V(Te)^{0} (site 2 of 2) in a sheet of ordered MoSe1.6Te0.4 (30-atom supercell, referenced to the pure elements) was studied in PET-OMAD-S (machine-learned potential), where its defect formation energy equals 2.19 eV.

TlSrO2Br(001) [P21/m] (16.4 Å thin film) was studied in GGA-PBEsol, where its surface energy per unit area equals 0.49 J/m².

Within HSE, Sc4P2SbAsO16 [Immm] is found to have a mixing energy relative to Sc2PSbO8 and Sc2PAsO8 in the Cmmm structure of 3.894 meV atom⁻¹.

Within MACE-MPA-0+D3(BJ) (machine-learned potential), V(O)^{0} (next to 1 Cd, 2 Sn and 1 Zn) in ZnSn3Cd2O6 [Cm] (24-atom supercell, referenced to the pure elements) is found to have a defect formation energy of 3.24 eV.

A neutral Cu-on-Nb antisite in NbCu2 [P63/mmc] (36-atom cell, Cu-rich) was studied in OFR2 (remark: doubtful: it includes the strain energy of another functional's geometry), where its defect formation energy equals 0.35 eV.

The (100) surface of Sr2Pd [I4/mcm] (14.9 Å film) was studied in vdW-DF-cx, where its E_vac − EF equals 2.50 eV.

Within SG4, the (101) surface of PdTl2 [I4/mcm] (10.9 Å film) is found to have a calculated band gap Eg of 0.00 eV. Measurements on bulk PdTl2 (C16, I4/mcm) find a band gap of 0 eV (a metal, no gap).

La3Al3Ga [Imm2] was studied in GGA-PBEsol, where its longitudinal sound velocity vl (polycrystalline) equals 3.911 km s⁻¹, its transverse sound velocity vt of the polycrystalline aggregate equals 1.980 km s⁻¹ and its Debye temperature ΘD from the average sound velocity equals 221.9 K.

Within r²SCAN, As(Ge) (next to 1 Ge, 3 Hf and 5 Mo) in Mo3Hf2Ge4 [P21/c] (1-in-16 replacement) is found to have a substitution energy of 0.15 eV.

Within GGA-PBEsol, Ti substituting for Hf (site 2 of 2) in Hf2ZrVN4 [R3m] (1 in 8) (remark: doubtful: the cells may differ in a second way, such as a distortion that only some of them made, so their differences needn't come from the stated change) is found to have a substitution energy of -0.33 eV.

Within LDA, H(i)^{0} in La2AsTe [R-3m] (28-atom simulation cell) is found to have an electronic density of states near the Fermi level (within about 0.4 eV) of 0.409 states/eV per atom.

LuCa5Sr3As6 [C2/m] (large pair separation) was studied in r²SCAN, where its energy of the pair relative to the two isolated defects equals -0.049 eV.

Within r2SCAN+SOC, the (11-20) surface of RaO [P63/mmc] (3.9 Å film) (remark: doubtful: it includes the strain energy of another functional's geometry) is found to have a surface energy per unit area of 0.31 J/m².

Within MACE-MPA-0 (machine-learned potential), Pd2Rh7Ni [C2] is found to have a ΔHf of 0.06 eV per atom.

Sn(Ta) in L21 AlCo2Ta (1-in-8 replacement) was studied in GGA-PBEsol, where its electronic density of states near the Fermi level (within about 0.4 eV) equals 0.592 states/eV per atom, its spin polarization ratio near the Fermi energy equals -6.11 %, its total spin magnetic moment of the cell equals 13.75 μ_B and its highest spin magnetic moment among all atomic sites equals 0.964 μ_B.

Co substituting for Al in PdAl [P213] (1 in 16) was studied in r²SCAN, where its electronic density of states near the Fermi level (within about 0.4 eV) equals 0.313 states/eV per atom, its spin polarization ratio near the Fermi energy equals -0.95 %, its total spin magnetic moment of the cell equals 2.285 μ_B and its highest spin magnetic moment among all atomic sites equals 2.235 μ_B.